rev-vdW-DF2 predicts that Rh(211) with adsorbed CHCHCHC has a nearest surface Rh distance from adsorbate C of 1.98 Å, a longest C–C bond in the adsorbed species of 1.45 Å and a C–H bond length in the adsorbate of 1.10 Å.